Task: estimate the r2SCAN, from the Fermi surface result for PaPt2Al [P63/mmc].
Answer: mean plasma frequency 3.55 eV

Q: What does r2SCAN, from the Fermi surface give for Li4Nb3TeO12 [P1, triclinic]?
A: The mean plasma frequency is 1.73 eV.